Computed values

formula & system & functional & shortest Sn-Cl distance (center to ligand) [Å] & longest Sn-Cl distance (center to ligand) [Å] & shortest Sn-O distance (center to ligand) [Å] & longest Sn-O distance (center to ligand) [Å] & smallest Cl-Sn-Cl angle [degrees] & largest Cl-Sn-Cl angle [degrees] \\
\hline
gaseous SnCl3(hfac) & name: trichloro(hexafluoroacetylacetonato)tin & ωB97X-D3(BJ) & 2.284 & 2.301 & 2.056 & 2.199 & 101 & 123 \\